Calculated properties

Ge3Hf3N8 (space group Pm); DFT-PBEsol (remark: doubtful); harmonic average of the effective mass of holes over crystal directions: 1.350 m_e
MgSe8Y4Zn (space group F-43m), under 2 GPa; GLLB-SC; harmonic average of the effective mass of holes over crystal directions: 0.501 m_e